DFT results

When a Ga atom (bonded to 5 O; 3.29 Å from the defect) at interstitial H (charge +1; as a hydroxyl; nearest metals Zn at 2.2 Å, Zn at 2.4 Å, Zn at 2.7 Å, In at 2.7 Å and In at 2.9 Å) in InGaZnO4 with an amorphous structure is calculated with DFT-r2SCAN (remark: such values missed their lab check; a learned potential made the glass), the C_Q (e²qQ/h) of ⁷¹Ga is 13.8 MHz and the EFG tensor asymmetry is 0.49.